Simulation summary

a-SiO$_{2}$ (4.1 OH/nm²), band of the Si-O stretch of OH bonded to Si (the lower in wavenumber of 2 such; one mode per cell) at the reacting site before the step O-H* + O-SiH3* → (O)2SiH2* + H2 (earlier: SiH3(NiPr2) binds at O-H and loses NiPr2 as HNiPr2), simulation cell of 1.5 nm² / r2SCAN+rVV10 (remark: not checked against measurements; one small patch, and a learned potential made the glass) / infrared intensity per cell for polarization perpendicular to the surface 8.8 km/mol